Calculated properties

amorphous multicomponent oxide with In, Ga and Zn cations in a mole ratio of 2:1:2, H atom (neighbours Ga at 1.66 Å (which has 3 O), Zn at 1.68 Å (3 O); nearest O at 2.79 and 2.80 Å) at an O vacancy holding one H (charge 0; as H on metal; the missing O was bonded to 1 In, 1 Ga and 1 Zn; nearest metals Ga at 1.8 Å, Zn at 1.9 Å, In at 2.7 Å, Zn at 3.0 Å and Zn at 3.3 Å) | r2SCAN (remark: not checked against measurements; a learned potential made the glass; it may ionize in a larger cell; this form is never the stable one in HSE06) | isotropic ¹H hyperfine coupling: 24.9 MHz | principal ¹H hyperfine value (smallest in size): 21.4 MHz | principal ¹H hyperfine value (middle in size): 21.9 MHz | principal ¹H hyperfine value (largest in size): 31.4 MHz
formation of C* and OH* from CH* and O* on the Ru(10-15) facet | optB88-vdW//rev-vdW-DF2 (remark: not checked against measurements) | reaction energy (each species adsorbed separately): 0.40 eV
the aqueous cleavage of the Si-Si bond of SiH(SiH3)2-SiH3 (a cluster model of silicon) by OH⁻, 3 further explicit waters, etchant at 1 mol/L, associative path | DLPNO-CCSD(T)/CBS//B3LYP-D4 plus ωB97M-V/SMD solvation (remark: this method missed its lab check) | Gibbs energy barrier at 25 °C (largest rise from the reactants or any minimum reached first): 71.8 kJ/mol | log10 of the Eyring rate per bond in s⁻¹ (25 °C, 1 mol/L of etchant): 0.2
nitrogen-on-oxygen substitutional defect in InGaZnO<sub>4</sub> (amorphous, 270 K/ps cooling), site-averaged, E<sub>F</sub> at the CBM, relative to ½N<sub>2</sub> and ½O<sub>2</sub> | HSE06 (relaxed in HSE06) (remark: a learned potential made the glass; not checked against measurements, and a related check on crystals missed) | formation energy (charge +1): 5.56 eV | formation energy (charge 0): 4.76 eV | formation energy (charge -1): 3.79 eV
oxygen vacancy in amorphous Ga–Zn–O (Ga:Zn = 1:5), 150-atom supercell, sample 7, E<sub>F</sub> at the CBM, referenced to ½O<sub>2</sub> | HSE06 (relaxed in HSE06) (remark: a learned potential made the glass; not checked against measurements; corrected for the glass's own relaxation) | lowest formation energy plus long-range migration barrier (charge +2): 3.93 eV
MeSH adsorbed on TiN(111), with a full layer of O in the places of the next N, adsorbed without dissociation, 1.08/nm² | r2SCAN+rVV10 (remark: an idealized termination) | shortest bond from adsorbate S to surface Ti: 2.68 Å | largest change in S-C bond length on adsorption: -0.005 Å | largest change in S-H bond length on adsorption: 0.004 Å | largest change in C-H bond length on adsorption: -0.001 Å
bixbyite In<sub>2</sub>O<sub>3</sub> in Ia-3, cubic, copper replacing indium, In site in a shell of 6 O, mean radius 2.18 Å, charge states 0 and -1 with net moments of 2 μB and 1 μB respectively, the -1 state being metastable | r2SCAN (remark: one charge would lose its carrier to a band; such energies were too low in their lab check) | vertical photoionization energy (electron release from charge -1): 0.79 eV
amorphous multicomponent oxide with In, Ga and Zn cations in a mole ratio of 1:1:4, O atom (bonded to 3 In and 1 Zn; 3.50 Å from the defect) at interstitial H (charge -1; as H on metal; nearest metals Zn at 1.7 Å, In at 2.0 Å, Zn at 2.4 Å, Zn at 3.1 Å and Ga at 3.3 Å) | LAK on r2SCAN geometries (remark: such values missed their lab check; a learned potential made the glass; usually not the lowest form at this charge) | quadrupole coupling C_Q of ¹⁷O: 2.27 MHz
beta-Si3N4 in P63/m, vacancy of N next to interstitial H, charge +2, Cs symmetry, local vibrational mode: the only one | PBEsol at r2SCAN's lattice | harmonic wavenumber: 1235 cm-1
α-cristobalite SiO2(101) with 4.9 single silanols per nm², etch step (*O)3SiF + COF2(g) → (*O)2SiF2 + *OCOF (COF2 breaking the Si-O back bond), 1.63 nm² cell | r2SCAN+rVV10 | zero-point correction to the activation barrier (from the adsorbed state): -0.03 eV | zero-point correction to the transition-state energy (relative to the separated reactants): 0.00 eV | zero-point correction to the adsorption energy before reaction: 0.03 eV | zero-point correction to the reaction energy (from the separated reactants to the product): 0.05 eV
nickel grain boundary diffusion in fcc silver at the Σ9 (221)[1-10] symmetric tilt GB | PBEsol (remark: the same calculation in r2SCAN missed its lab check; may depend on the cell's width) | migration barrier of the pair of substitutional Ni and a vacancy on Ag sites (along [1-10]): 0.42 eV | migration barrier of the pair of substitutional Ni and a vacancy on Ag sites (along [11-4]): 0.72 eV
diamond cubic Si in Fd-3m, Mn on Si's site, charge -1, spin 2, about Cs symmetry, nucleus: Si with 3 Si at 2.33 to 2.36 Å and 1 Mn at 2.47 Å, 2.47 Å from the atom with the most spin | DD-PBE0 on HSE06 geometries (remark: may be spin-contaminated; the isotropic part lacks core polarization) | isotropic ²⁹Si hyperfine coupling a: 33.5 MHz | axial ²⁹Si hyperfine coupling b (A∥ = a + 2b): 4.64 MHz
antiparallel PtS<sub>2</sub> homobilayer with the stacking sequence AbC AcB, under +4% biaxial strain, stacking listed bottom to top, anions in uppercase | LDA (remark: not checked against measurements) | valence band maximum relative to the vacuum above: -5.839 eV | conduction band minimum relative to the vacuum above: -5.073 eV
complex of a Ga vacancy and added H near the a-Al<sub>2</sub>O<sub>3</sub>/a-InGa<sub>3</sub>Zn<sub>2</sub>O<sub>8</sub> heterointerface, distance from interface 1 into the amorphous InGa<sub>3</sub>Zn<sub>2</sub>O<sub>8</sub>: 2.2 Å | HISS (remark: one site in one model; not checked against measurements) | binding energy (positive if bound) relative to a free H atom (charge +2 before and after): 5.12 eV | binding energy (positive if bound) relative to a free H atom (Fermi level at the VBM of amorphous InGa3Zn2O8): 5.12 eV
RhAl in Pm-3m, cubic, randomly distributed O interstitials, concentration of 2.8 per 100 host sites | PBEsol | shortest distance from O to the nearest O: 2.47 Å | shortest distance from O to the nearest Al: 1.75 Å | shortest distance from O to the nearest Rh: 2.01 Å | shortest distance from Al to the nearest Al: 2.73 Å | shortest distance from Al to the nearest Rh: 2.33 Å | shortest distance from Rh to the nearest Rh: 2.72 Å
polar orthorhombic (Pca21) ZrO2 with Sc on 6.25% of the cation sites, compensating vacancies on 1.56% of the O sites and uncompensated vacancies on 1.56% of the O sites, stress-free, one quasi-random Zr30Sc2O62 cell, single domain, axis 1 the long one and 3 along the polarization as counted from fluorite | r2SCAN (remark: not checked against measurements) | piezoelectric constant d33: -2.2 pm/V | piezoelectric constant d31: -2.6 pm/V | piezoelectric constant d32: -2.6 pm/V | piezoelectric constant d15: -2.8 pm/V | piezoelectric constant d24: 9.7 pm/V | piezoelectric constant d33,f of a clamped film (along c): -3.76 pm/V
reaction AlH2* + CuCl* → AlH2Cl* + Cu* on Cu(111) | harmonic transition-state theory on RPBE//rev-vdW-DF2 (remark: the saddle is only one stage's, and another may be higher; DFT didn't follow the whole path) | log10 of the backward rate constant in s⁻¹ (300 °C, per site at unit coverages): 8.6
amorphous multicomponent oxide with In, Ga and Zn cations in a mole ratio of 2:1:1, O atom (bonded to 4 In; 3.49 Å from the defect) at interstitial H (charge -1; as a hydroxyl; nearest metals Ga at 2.4 Å, In at 2.7 Å, In at 2.7 Å, In at 2.8 Å and In at 2.8 Å) | LAK on r2SCAN geometries (remark: such values missed their lab check; a learned potential made the glass; metals trap two of the electrons, and in HSE06 such forms are almost never as stable as charge +1; the sign means little, as η is near 1) | quadrupole coupling C_Q of ¹⁷O: -1.73 MHz
Ge, carbon-vacancy complex, overall spin moment 1 μB when the defect charge is -1, 2 μB when it is -2 | HISS (remark: the spin is unsure; such values missed their lab check) | emission width at 0 K (electron capture at charge -1): 0.09 eV | emission width at 0 K (hole capture at charge -2): 0.06 eV
corundum-type Ga<sub>2</sub>O<sub>3</sub>, nickel replacing gallium | HSE06 (remark: a charge may not be stable; the carriers may be the host's own; this method missed its lab check) | highest stable charge: 3 e
gas-phase dissociation GeMe3(O2CH) → GeMe2(O2CH) + CH3 | ωB97M-V//ωB97X-D3(BJ) (remark: not checked against measurements) | bond dissociation energy at 0 K: 3.49 eV
4H-SiC, nitrogen at an interstitial site adjacent to oxygen at an interstitial site, 4H polytype, charge 0, spin 1/2, about Cs symmetry, nucleus: N with 1 C at 1.35 Å and 2 Si at 1.72 to 1.83 Å, part of the defect and with the most spin | HSE06 (remark: this charge is never the stable one) | net p spin on the atom (in its PAW sphere): 0.254 electrons
gas-phase reaction AsMe2(vinyl) → AsMe2 + vinyl | PBE0-D3(BJ) (remark: not checked against measurements) | bond dissociation enthalpy at 298 K: 300.5 kJ/mol | reaction entropy at 298 K and 1 bar: 178 J/(mol K)
AlN in P6<sub>3</sub>mc, hexagonal, ordered alloy formed by replacing 1 out of every 8 Al atoms with C, wurtzite, charge-neutral Al<sub>7</sub>CN<sub>8</sub> supercell, space group P3m1, (10-10)[-12-10] shear, other stress components relaxed | r2SCAN (remark: run without spin, though a magnetic state lies lower at the highest stress) | strain normal to the plane (at 19.2% shear strain): 2.3 % | strain normal to the plane (at 21% shear strain): 2.6 % | strain normal to the plane (at 22.8% shear strain): 2.8 % | strain normal to the plane (at 24.5% shear strain): 2.8 %